Calculations on mercury on the aluminum site (HgAl) in rhombohedral Al1 In1 S3 (space group R32) (site fraction 1/6) with DFT (PBEsol) yield a unit-cell parameter a of 6.331 angstrom, a unit cell dimension c of 17.16 angstrom, a mean distance between the dopant and its 6 nearest neighbours of 2.862 angstrom and a relative change in mean atomic volume of 2.145 %. With DFT (PBEsol), we obtain for rhombohedral Ge3 Ru4 Si1 (space group R3) a unit-cell parameter a of 6.813 angstrom and a unit cell dimension c of 8.238 angstrom. With DFT (r2SCAN), we obtain for chlorine on the carbon site (ClC) in rock salt NbC (25% Cl substitution) a unit-cell parameter a of 4.643 angstrom, a mean distance between the dopant and its 6 nearest neighbours of 2.378 angstrom and a relative change in mean atomic volume of 11.23 %. Calculations on a (101)-cut slab of B1 Co2 (ca. 8 Å thick) with DFT (PBEsol) yield a unit-cell parameter a of 4.915 angstrom, a unit-cell edge length b of 6.460 angstrom, a mean nearest-neighbor separation of 2.046 angstrom and a thickness d from the bottommost to the topmost atom of 6.698 angstrom.